First-principles data

cubic Sc2O3 [Ia-3], Al_Sc–Va_Sc complex, charge 0, C1 symmetry, local vibrational mode: the highest of 2 found about its light atoms, mainly a stretch of O-O by RPBE at r2SCAN's lattice (remark: its lab check passed, but had no case like this) => harmonic wavenumber 1082 cm-1
abstraction Rh(EtCp)(CO)2(g) + CH3(g) → Rh(cyclo[C(CH2CH2)CHCHCHCH])(CO)2(g) + CH4(g) by PW6B95-D3(BJ)//ωB97X-D3(BJ) (remark: the same calculation in ωB97M-V missed its lab check on transition metals' reaction enthalpies) => reaction enthalpy at 298 K -18.6 kJ/mol
pristine hexagonal-phase La2O3(0001) slab after HF adsorption at 1.7 per nm², surface unit cell of 1.20 nm² by r2SCAN+rVV10 (remark: a rebuilt layer, which a real surface needn't reach; from a provisional projection) => mean H-O ICOHP (added H bonded to 1 O) -9.46 eV, mean H-O bond order ICOBI (added H bonded to 1 O) 0.83
amorphous In-Zn oxide (In:Zn = 2:1), O atom (neighbours Zn at 1.98 Å (which has 4 O), In at 2.20 Å (6 O), In at 2.26 Å (5 O), Zn at 2.27 Å (5 O)), defect-free, quenched sample 4, 1 eV broadening, energy scale calibrated to ZnO's measured peak by r2SCAN with a full core hole (remark: such values missed their lab check; a learned potential made the glass) => onset of the O K-edge absorption (where the cross-section reaches 0.25 Mb) 531.54 eV, centroid of the O K-edge absorption (over 528 to 548 eV) 537.81 eV, peak energy of the O K-edge absorption (1st of 3 peaks) 534.4 eV, peak energy of the O K-edge absorption (2nd of 3 peaks) 537.4 eV, peak energy of the O K-edge absorption (3rd of 3 peaks) 544.1 eV
Cl/Si0.5Ge0.5(100)-(2×1) with two Cl per dimer, one on each atom, C atom (bonded to 3 H and N; C-N 1.45 Å; one of 6 alike) of intact adsorbed Hf(NMe2)4, coverage 0.82 × 10¹⁴ cm⁻² by HSE06 ΔSCF on r2SCAN+rVV10 geometries (remark: its lab check passed, but had no case like this; one random arrangement of the alloy; at best metastable, as a reacted form is lower) => core-level C 1s binding energy (from the vacuum level of the adsorbate-free surface, calibrated to one measured line) 291.04 eV
alpha-Al2O3, Sc_Al, charge -1, spin 1/2, about C1 symmetry, nucleus: O with 3 Al at 1.81 to 1.95 Å and 1 Sc at 2.19 Å, 2.19 Å from the atom with the most spin, the 3rd highest in isotropic coupling's size of 3 such by DD-PBE0 on HSE06 geometries => isotropic ¹⁷O hyperfine coupling a -4.64 MHz, axial ¹⁷O hyperfine coupling b (A∥ = a + 2b) -1.47 MHz, quadrupole coupling eQVzz/h of ¹⁷O 2.97 MHz, net spin on the atom (in its Voronoi cell) 0.018 electrons
InGaAs2, primary knock-on arsenic atom, zinc blende with CuAu ordering, recoil atom bonded to 2 Ga and 2 In, 144-atom cell, T = 0 K, recoil about 3° off [111], 70° away from the closest nearest-neighbour bond direction, passing 2.2 Å from the As atom 3.3 Å ahead, one MD trajectory, recoil energy 9.95 eV by r2SCAN molecular dynamics => kinetic energy of the struck atom (at 7.44 fs) 9.44 eV, kinetic energy of the struck atom (at 9.72 fs) 9.17 eV, kinetic energy of the struck atom (at 12.04 fs) 8.90 eV, kinetic energy of the struck atom (at 19.2 fs) 8.10 eV, kinetic energy of the struck atom (at 26.71 fs) 7.36 eV, kinetic energy of the struck atom (at 40.22 fs) 5.60 eV
β-Si3N4 (0001) with surface densities of 6.0 Cl and 6.0 NH per square nanometre, recoil ejection of SiCl from the surface, SiCl with 3 Si-N bonds to the surface given a translational kick straight out along the normal, its Si starting 1.80 Å under the highest atom, in a 1.50 nm² cell at 0 K by PBEsol on r2SCAN geometries (remark: not checked against measurements) => frozen-atom removal energy (to take neutral SiCl far away with every atom frozen) 12.81 eV